With r2SCAN on r2SCAN+rVV10 geometries, we obtain for a substrate-free HfO2 film 8 cation layers thick, cut parallel to the (112) plane of the tetragonal P42/nmc crystal (indices w.r.t. 3.6×3.6×5.2 Å cell, O swapped for 2 F on both sides, 2× per side per 36 Å²) (remark: not checked against measurements; the bare film is only metastable; it may have no barrier to the lower form; only metastable) a reaction energy relative to the bare film per O replaced by 2 F, consuming HF and releasing H2O (negative if favorable) of -2.872 eV. Calculations on a free-standing ZrO2 slab (parent phase: antipolar orthorhombic Pbca, orientation: (001), cation layers: 6) (O exchanged for NH on both surfaces at 2 per 53 Å² each, indexed to lattice parameters 10.1, 5.3 and 5.1 Å) with one-shot HSE06 on r2SCAN+rVV10 orbitals and geometries (remark: not checked against measurements; the bare film is only metastable) yield a formation energy per NH replacing one O of the pristine slab, using NH3 and producing H2O (negative if favorable) of 1.046 eV.